Computed values

1. am-InGaZnO4, Zn atom (bonded to 4 O; 3.91 Å from the defect) at an O vacancy holding one H (charge +1; as H on metal; the missing O was bonded to 1 In, 1 Ga and 1 Zn; nearest metals In at 1.9 Å, Ga at 2.3 Å, Zn at 2.4 Å, In at 2.8 Å and In at 3.4 Å): HSE06 on r2SCAN geometries (remark: such values missed their lab check; a learned potential made the glass) quadrupole coupling C_Q of ⁶⁷Zn -15.2 MHz